Relaxed structures from a DFT study of HCO adsorbed on Ir(111) precovered with 7.8 Cl per nm²

They can include metastable forms and reference structures, such as a clean host or a free molecule. Learned potentials proposed many of the starting structures, and made any amorphous part.

A slab (CCl8HIr96O), relaxed in rev-vdW-DF2 with the first 64 atoms held:
107
Lattice="10.9144 0 0 -5.4572 9.4522 0 0 0 27.5" pbc="T T F"
Ir 1.364 0.788 6
Ir 4.093 0.788 6
Ir 6.822 0.788 6
Ir 9.55 0.788 6
Ir 0 3.151 6
Ir 2.729 3.151 6
Ir 5.457 3.151 6
Ir 8.186 3.151 6
Ir -1.364 5.514 6
Ir 1.364 5.514 6
Ir 4.093 5.514 6
Ir 6.822 5.514 6
Ir -2.729 7.877 6
Ir 0 7.877 6
Ir 2.729 7.877 6
Ir 5.457 7.877 6
Ir 0 0 8.228
Ir 2.729 0 8.228
Ir 5.457 0 8.228
Ir 8.186 0 8.228
Ir -1.364 2.363 8.228
Ir 1.364 2.363 8.228
Ir 4.093 2.363 8.228
Ir 6.822 2.363 8.228
Ir -2.729 4.726 8.228
Ir 0 4.726 8.228
Ir 2.729 4.726 8.228
Ir 5.457 4.726 8.228
Ir -4.093 7.089 8.228
Ir -1.364 7.089 8.228
Ir 1.364 7.089 8.228
Ir 4.093 7.089 8.228
Ir 0 1.575 10.456
Ir 2.729 1.575 10.456
Ir 5.457 1.575 10.456
Ir 8.186 1.575 10.456
Ir -1.364 3.938 10.456
Ir 1.364 3.938 10.456
Ir 4.093 3.938 10.456
Ir 6.822 3.938 10.456
Ir -2.729 6.301 10.456
Ir 0 6.301 10.456
Ir 2.729 6.301 10.456
Ir 5.457 6.301 10.456
Ir -4.093 8.665 10.456
Ir -1.364 8.665 10.456
Ir 1.364 8.665 10.456
Ir 4.093 8.665 10.456
Ir 1.364 0.788 12.684
Ir 4.093 0.788 12.684
Ir 6.822 0.788 12.684
Ir 9.55 0.788 12.684
Ir 0 3.151 12.684
Ir 2.729 3.151 12.684
Ir 5.457 3.151 12.684
Ir 8.186 3.151 12.684
Ir -1.364 5.514 12.684
Ir 1.364 5.514 12.684
Ir 4.093 5.514 12.684
Ir 6.822 5.514 12.684
Ir -2.729 7.877 12.684
Ir 0 7.877 12.684
Ir 2.729 7.877 12.684
Ir 5.457 7.877 12.684
Ir 5.459 0.001 14.876
Ir -1.355 2.354 14.941
Ir 1.358 2.357 14.941
Ir 4.091 2.355 14.873
Ir 6.832 2.356 14.865
Ir 0.001 4.714 14.868
Ir 2.745 4.724 14.882
Ir 5.455 4.73 14.945
Ir 8.168 4.727 14.889
Ir -1.367 7.089 14.909
Ir 1.383 7.097 14.879
Ir 4.104 7.086 14.946
Ir 6.812 7.097 14.971
Ir -2.732 9.448 14.959
Ir 2.748 9.442 14.951
Ir -5.439 9.45 14.964
Ir 5.469 1.569 17.005
Ir 1.356 3.936 17.04
Ir 0.015 6.302 17.001
Ir 2.75 1.577 17.096
Ir 8.18 1.572 17.085
Ir -1.373 3.949 17.075
Ir 4.106 3.906 17.077
Ir 6.807 3.908 17.062
Ir -2.722 6.28 17.089
Ir 2.754 6.309 17.071
Ir -1.339 8.667 17.084
Ir 1.362 8.675 17.095
Ir -0.005 1.598 17.16
Ir 5.452 6.279 17.161
Ir -4.058 8.657 17.169
Ir 4.073 8.668 17.222
Cl 1.481 5.495 18.994
Cl 7.106 2.452 19.088
Cl 3.486 2.667 19.137
Cl -1.927 5.256 19.127
Cl -0.05 8.669 19.127
C 3.923 8.671 19.275
Cl -0.085 1.967 19.446
Cl 5.338 5.918 19.45
Cl -3.716 8.654 19.454
H 4.959 8.684 19.716
O 2.929 8.662 19.94

A slab (CCl8HIr96O), relaxed in rev-vdW-DF2 with the first 64 atoms held:
107
Lattice="10.9144 0 0 -5.4572 9.4522 0 0 0 27.5" pbc="T T F"
Ir 1.364 0.788 6
Ir 4.093 0.788 6
Ir 6.822 0.788 6
Ir 9.55 0.788 6
Ir 0 3.151 6
Ir 2.729 3.151 6
Ir 5.457 3.151 6
Ir 8.186 3.151 6
Ir -1.364 5.514 6
Ir 1.364 5.514 6
Ir 4.093 5.514 6
Ir 6.822 5.514 6
Ir -2.729 7.877 6
Ir 0 7.877 6
Ir 2.729 7.877 6
Ir 5.457 7.877 6
Ir 0 0 8.228
Ir 2.729 0 8.228
Ir 5.457 0 8.228
Ir 8.186 0 8.228
Ir -1.364 2.363 8.228
Ir 1.364 2.363 8.228
Ir 4.093 2.363 8.228
Ir 6.822 2.363 8.228
Ir -2.729 4.726 8.228
Ir 0 4.726 8.228
Ir 2.729 4.726 8.228
Ir 5.457 4.726 8.228
Ir -4.093 7.089 8.228
Ir -1.364 7.089 8.228
Ir 1.364 7.089 8.228
Ir 4.093 7.089 8.228
Ir 0 1.575 10.456
Ir 2.729 1.575 10.456
Ir 5.457 1.575 10.456
Ir 8.186 1.575 10.456
Ir -1.364 3.938 10.456
Ir 1.364 3.938 10.456
Ir 4.093 3.938 10.456
Ir 6.822 3.938 10.456
Ir -2.729 6.301 10.456
Ir 0 6.301 10.456
Ir 2.729 6.301 10.456
Ir 5.457 6.301 10.456
Ir -4.093 8.665 10.456
Ir -1.364 8.665 10.456
Ir 1.364 8.665 10.456
Ir 4.093 8.665 10.456
Ir 1.364 0.788 12.684
Ir 4.093 0.788 12.684
Ir 6.822 0.788 12.684
Ir 9.55 0.788 12.684
Ir 0 3.151 12.684
Ir 2.729 3.151 12.684
Ir 5.457 3.151 12.684
Ir 8.186 3.151 12.684
Ir -1.364 5.514 12.684
Ir 1.364 5.514 12.684
Ir 4.093 5.514 12.684
Ir 6.822 5.514 12.684
Ir -2.729 7.877 12.684
Ir 0 7.877 12.684
Ir 2.729 7.877 12.684
Ir 5.457 7.877 12.684
Ir 2.733 0.011 14.88
Ir 4.091 2.339 14.903
Ir 1.357 2.384 14.899
Ir 6.832 2.353 14.936
Ir 0.013 4.726 14.878
Ir 2.752 4.724 14.902
Ir 5.449 4.708 14.888
Ir 8.186 4.71 14.877
Ir -1.35 7.095 14.881
Ir 6.819 7.09 14.883
Ir 0.012 9.447 14.933
Ir 5.447 9.446 14.949
Ir 8.184 0.002 14.993
Ir 9.549 2.354 14.963
Ir 1.371 7.101 14.951
Ir 4.089 7.09 14.959
Ir -2.725 6.295 16.985
Ir 0.014 1.597 17.101
Ir 2.689 1.592 17.063
Ir -1.34 3.934 17.076
Ir 4.117 3.898 17.083
Ir 6.83 3.94 17.064
Ir 1.406 3.968 17.066
Ir -0.01 6.312 17.053
Ir 2.75 6.286 17.103
Ir 5.459 6.282 17.078
Ir -4.075 8.648 17.059
Ir -1.367 8.682 17.072
Ir 5.441 1.58 17.186
Ir 8.192 1.6 17.172
Ir 4.123 8.64 17.167
Ir 1.333 8.668 17.175
C 5.022 2.142 19.016
Cl -1.074 5.3 19.064
Cl 6.428 5.319 19.09
Cl -2.688 8.334 19.095
Cl 1.281 1.753 19.152
O 4.4 3.217 19.177
Cl 2.164 5.228 19.154
Cl 4.395 8.433 19.441
Cl 8.254 1.95 19.457
Cl 1.037 8.511 19.46
H 5.308 1.544 19.908

A slab (CCl8HIr96O), relaxed in rev-vdW-DF2 with the first 64 atoms held:
107
Lattice="10.9144 0 0 -5.4572 9.4522 0 0 0 27.5" pbc="T T F"
Ir 1.364 0.788 6
Ir 4.093 0.788 6
Ir 6.822 0.788 6
Ir 9.55 0.788 6
Ir 0 3.151 6
Ir 2.729 3.151 6
Ir 5.457 3.151 6
Ir 8.186 3.151 6
Ir -1.364 5.514 6
Ir 1.364 5.514 6
Ir 4.093 5.514 6
Ir 6.822 5.514 6
Ir -2.729 7.877 6
Ir 0 7.877 6
Ir 2.729 7.877 6
Ir 5.457 7.877 6
Ir 0 0 8.228
Ir 2.729 0 8.228
Ir 5.457 0 8.228
Ir 8.186 0 8.228
Ir -1.364 2.363 8.228
Ir 1.364 2.363 8.228
Ir 4.093 2.363 8.228
Ir 6.822 2.363 8.228
Ir -2.729 4.726 8.228
Ir 0 4.726 8.228
Ir 2.729 4.726 8.228
Ir 5.457 4.726 8.228
Ir -4.093 7.089 8.228
Ir -1.364 7.089 8.228
Ir 1.364 7.089 8.228
Ir 4.093 7.089 8.228
Ir 0 1.575 10.456
Ir 2.729 1.575 10.456
Ir 5.457 1.575 10.456
Ir 8.186 1.575 10.456
Ir -1.364 3.938 10.456
Ir 1.364 3.938 10.456
Ir 4.093 3.938 10.456
Ir 6.822 3.938 10.456
Ir -2.729 6.301 10.456
Ir 0 6.301 10.456
Ir 2.729 6.301 10.456
Ir 5.457 6.301 10.456
Ir -4.093 8.665 10.456
Ir -1.364 8.665 10.456
Ir 1.364 8.665 10.456
Ir 4.093 8.665 10.456
Ir 1.364 0.788 12.684
Ir 4.093 0.788 12.684
Ir 6.822 0.788 12.684
Ir 9.55 0.788 12.684
Ir 0 3.151 12.684
Ir 2.729 3.151 12.684
Ir 5.457 3.151 12.684
Ir 8.186 3.151 12.684
Ir -1.364 5.514 12.684
Ir 1.364 5.514 12.684
Ir 4.093 5.514 12.684
Ir 6.822 5.514 12.684
Ir -2.729 7.877 12.684
Ir 0 7.877 12.684
Ir 2.729 7.877 12.684
Ir 5.457 7.877 12.684
Ir 8.206 0.003 14.943
Ir 10.91 0.003 14.892
Ir -1.354 2.366 14.921
Ir 1.38 2.366 14.929
Ir 4.107 2.366 14.899
Ir 6.832 2.363 14.886
Ir -0.006 4.711 14.896
Ir 2.743 4.715 14.889
Ir 5.48 4.738 14.949
Ir -4.079 7.093 14.947
Ir 1.365 7.094 14.89
Ir 4.087 7.077 14.899
Ir -2.736 9.443 14.88
Ir 0.012 9.448 14.906
Ir -2.709 4.735 14.964
Ir -1.355 7.09 14.954
Ir 5.501 1.587 17.036
Ir 2.737 6.293 17.026
Ir 2.749 1.586 17.054
Ir 8.212 1.571 17.078
Ir 1.385 3.901 17.064
Ir 4.116 3.934 17.146
Ir 6.838 3.939 17.09
Ir -0.01 6.311 17.068
Ir 5.457 6.302 17.095
Ir 4.089 8.635 17.085
Ir -4.076 8.681 17.091
Ir -1.354 8.65 17.076
Ir 0.034 1.547 17.197
Ir -1.319 3.908 17.165
Ir -2.719 6.316 17.164
Ir 1.384 8.664 17.151
Cl 1.349 5.505 18.941
Cl 3.895 0.64 19.019
C 0.441 0.937 19.013
Cl 6.994 2.467 19.029
Cl 4.56 7.297 19.11
O -4.371 9.324 19.163
Cl -2.771 6.54 19.45
Cl -1.175 3.781 19.48
Cl 4.115 3.933 19.47
Cl 1.421 8.673 19.472
H 0.124 1.497 19.918

A slab (CCl8HIr96O), relaxed in rev-vdW-DF2 with the first 64 atoms held:
107
Lattice="10.9144 0 0 -5.4572 9.4522 0 0 0 27.5" pbc="T T F"
Ir 1.364 0.788 6
Ir 4.093 0.788 6
Ir 6.822 0.788 6
Ir 9.55 0.788 6
Ir 0 3.151 6
Ir 2.729 3.151 6
Ir 5.457 3.151 6
Ir 8.186 3.151 6
Ir -1.364 5.514 6
Ir 1.364 5.514 6
Ir 4.093 5.514 6
Ir 6.822 5.514 6
Ir -2.729 7.877 6
Ir 0 7.877 6
Ir 2.729 7.877 6
Ir 5.457 7.877 6
Ir 0 0 8.228
Ir 2.729 0 8.228
Ir 5.457 0 8.228
Ir 8.186 0 8.228
Ir -1.364 2.363 8.228
Ir 1.364 2.363 8.228
Ir 4.093 2.363 8.228
Ir 6.822 2.363 8.228
Ir -2.729 4.726 8.228
Ir 0 4.726 8.228
Ir 2.729 4.726 8.228
Ir 5.457 4.726 8.228
Ir -4.093 7.089 8.228
Ir -1.364 7.089 8.228
Ir 1.364 7.089 8.228
Ir 4.093 7.089 8.228
Ir 0 1.575 10.456
Ir 2.729 1.575 10.456
Ir 5.457 1.575 10.456
Ir 8.186 1.575 10.456
Ir -1.364 3.938 10.456
Ir 1.364 3.938 10.456
Ir 4.093 3.938 10.456
Ir 6.822 3.938 10.456
Ir -2.729 6.301 10.456
Ir 0 6.301 10.456
Ir 2.729 6.301 10.456
Ir 5.457 6.301 10.456
Ir -4.093 8.665 10.456
Ir -1.364 8.665 10.456
Ir 1.364 8.665 10.456
Ir 4.093 8.665 10.456
Ir 1.364 0.788 12.684
Ir 4.093 0.788 12.684
Ir 6.822 0.788 12.684
Ir 9.55 0.788 12.684
Ir 0 3.151 12.684
Ir 2.729 3.151 12.684
Ir 5.457 3.151 12.684
Ir 8.186 3.151 12.684
Ir -1.364 5.514 12.684
Ir 1.364 5.514 12.684
Ir 4.093 5.514 12.684
Ir 6.822 5.514 12.684
Ir -2.729 7.877 12.684
Ir 0 7.877 12.684
Ir 2.729 7.877 12.684
Ir 5.457 7.877 12.684
Ir 5.459 0.001 14.876
Ir -1.355 2.354 14.941
Ir 1.359 2.357 14.941
Ir 4.091 2.355 14.873
Ir 6.832 2.356 14.865
Ir 0.002 4.714 14.868
Ir 2.745 4.724 14.882
Ir 5.455 4.73 14.945
Ir 8.169 4.727 14.889
Ir -1.366 7.089 14.909
Ir 1.383 7.097 14.879
Ir 4.104 7.086 14.946
Ir 6.812 7.097 14.971
Ir -2.731 9.448 14.959
Ir 2.748 9.442 14.952
Ir -5.439 9.45 14.964
Ir 5.469 1.569 17.005
Ir 1.356 3.937 17.041
Ir 0.015 6.303 17
Ir 2.751 1.578 17.095
Ir 8.181 1.572 17.086
Ir -1.372 3.949 17.074
Ir 4.106 3.907 17.077
Ir 6.808 3.908 17.063
Ir -2.721 6.28 17.088
Ir 2.754 6.31 17.071
Ir -1.339 8.667 17.084
Ir 1.362 8.675 17.096
Ir -0.004 1.599 17.16
Ir 5.452 6.279 17.161
Ir -4.058 8.657 17.169
Ir 4.074 8.667 17.224
Cl 1.486 5.493 18.994
Cl 7.116 2.458 19.09
Cl 3.493 2.664 19.136
Cl -1.921 5.26 19.126
Cl -0.049 8.668 19.127
C 3.923 8.671 19.275
Cl -0.083 1.967 19.446
Cl 5.341 5.917 19.45
Cl -3.715 8.656 19.453
H 4.959 8.684 19.717
O 2.929 8.661 19.94

A slab (Cl8Ir96), relaxed in rev-vdW-DF2 with the first 64 atoms held:
104
Lattice="10.9144 0 0 -5.4572 9.4522 0 0 0 27.5" pbc="T T F"
Ir 1.364 0.788 6
Ir 4.093 0.788 6
Ir 6.822 0.788 6
Ir 9.55 0.788 6
Ir 0 3.151 6
Ir 2.729 3.151 6
Ir 5.457 3.151 6
Ir 8.186 3.151 6
Ir -1.364 5.514 6
Ir 1.364 5.514 6
Ir 4.093 5.514 6
Ir 6.822 5.514 6
Ir -2.729 7.877 6
Ir 0 7.877 6
Ir 2.729 7.877 6
Ir 5.457 7.877 6
Ir 0 0 8.228
Ir 2.729 0 8.228
Ir 5.457 0 8.228
Ir 8.186 0 8.228
Ir -1.364 2.363 8.228
Ir 1.364 2.363 8.228
Ir 4.093 2.363 8.228
Ir 6.822 2.363 8.228
Ir -2.729 4.726 8.228
Ir 0 4.726 8.228
Ir 2.729 4.726 8.228
Ir 5.457 4.726 8.228
Ir -4.093 7.089 8.228
Ir -1.364 7.089 8.228
Ir 1.364 7.089 8.228
Ir 4.093 7.089 8.228
Ir 0 1.575 10.456
Ir 2.729 1.575 10.456
Ir 5.457 1.575 10.456
Ir 8.186 1.575 10.456
Ir -1.364 3.938 10.456
Ir 1.364 3.938 10.456
Ir 4.093 3.938 10.456
Ir 6.822 3.938 10.456
Ir -2.729 6.301 10.456
Ir 0 6.301 10.456
Ir 2.729 6.301 10.456
Ir 5.457 6.301 10.456
Ir -4.093 8.665 10.456
Ir -1.364 8.665 10.456
Ir 1.364 8.665 10.456
Ir 4.093 8.665 10.456
Ir 1.364 0.788 12.684
Ir 4.093 0.788 12.684
Ir 6.822 0.788 12.684
Ir 9.55 0.788 12.684
Ir 0 3.151 12.684
Ir 2.729 3.151 12.684
Ir 5.457 3.151 12.684
Ir 8.186 3.151 12.684
Ir -1.364 5.514 12.684
Ir 1.364 5.514 12.684
Ir 4.093 5.514 12.684
Ir 6.822 5.514 12.684
Ir -2.729 7.877 12.684
Ir 0 7.877 12.684
Ir 2.729 7.877 12.684
Ir 5.457 7.877 12.684
Ir 5.454 0.002 14.876
Ir 8.192 0 14.931
Ir -1.357 2.361 14.944
Ir 1.359 2.359 14.944
Ir 4.092 2.354 14.875
Ir 6.828 2.362 14.86
Ir 0.001 4.713 14.871
Ir 2.744 4.717 14.88
Ir 5.456 4.726 14.948
Ir 8.169 4.727 14.892
Ir -1.365 7.088 14.912
Ir 1.375 7.093 14.881
Ir 4.103 7.077 14.938
Ir 0.025 0.003 14.956
Ir -4.093 7.092 14.971
Ir -2.726 9.445 14.963
Ir 5.473 1.567 17.007
Ir 1.354 3.933 17.044
Ir 0.014 6.303 17.005
Ir 2.753 1.575 17.101
Ir 8.188 1.555 17.089
Ir -1.37 3.946 17.081
Ir 4.109 3.907 17.083
Ir 6.81 3.909 17.067
Ir -2.723 6.28 17.094
Ir 2.759 6.318 17.081
Ir -1.327 8.67 17.095
Ir 1.389 8.674 17.104
Ir 4.082 8.661 17.079
Ir -0.006 1.584 17.166
Ir 5.445 6.291 17.161
Ir -4.067 8.658 17.172
Cl 1.471 5.478 18.993
Cl 7.094 2.465 19.085
Cl 3.485 2.676 19.139
Cl -1.927 5.246 19.132
Cl 0.039 8.663 19.147
Cl -3.678 8.652 19.44
Cl -0.155 1.836 19.452
Cl 5.239 6.059 19.451
